Simulation summary

* Sr3Ag4Ga4 (Immm): Meep, on r2SCAN wire-grid polarisation extinction ratio for 365 nm light 19.7 dB, TM transmittance of the wire-grid polarizer at 365 nm 64 %